Simulation summary

Q: What does DFT-PBE give for ordered Na0.5Li0.5ScTe2 [P4/mmm, no. 123] (remark: doubtful)?
A: The D(E) averaged from about 0.2 eV below to about 0.2 eV above E_F is 0.148 states/eV per atom.

Q: What does revTPSS give for Co4Pt3Pd [Pmmm]?
A: The D(E) averaged from about 0.2 eV below to about 0.2 eV above E_F is 0.941 states/eV per atom, the spin polarization near the Fermi level is -61.26 % and the largest local magnetic moment (spin contribution) is 1.905 μ_B.